Cd₃Mg₂Se₅ (space group I-4m2, #119); Boltzmann equation in r2SCAN+rVV10; r2SCAN Boltzmann-transport lattice thermal conductivity anisotropy (highest/lowest direction) at 300 K: 1.36; κ_lat along the lowest-conductivity axis (T = 300 K, BTE, r²SCAN): 3.85 W/m·K; mean relative phonon linewidth at 300 K (dispersion-corrected r2SCAN): 1.5 %; mean κ_lat at T = 300 K obtained by solving the phonon Boltzmann equation with r2SCAN force constants: 4.77 W/m·K
Cu₃SeTe₃V (space group R3m, #160); Boltzmann equation in r2SCAN; r2SCAN Boltzmann-transport lattice thermal conductivity anisotropy (highest/lowest direction) at 300 K: 1.02; κ_lat along the lowest-conductivity axis (T = 300 K, BTE, r²SCAN): 6.00 W/m·K; mean fractional phonon linewidth ⟨Γ/ω⟩ at T = 300 K from r²SCAN: 1.1 %; mean κ_lat at T = 300 K obtained by solving the phonon Boltzmann equation with r2SCAN force constants: 6.05 W/m·K